Simulation summary

LAK gives orthorhombic Sc$_{3}$RhNi$_{2}$SiGe$_{2}$ (Amm2, no. 38) (remark: doubtful: it includes the strain energy of another functional's geometry) an energy of mixing from Sc3RhNi2Ge3 and Sc3RhNi2Si3 in the Amm2 structure of -14.14 meV/atom.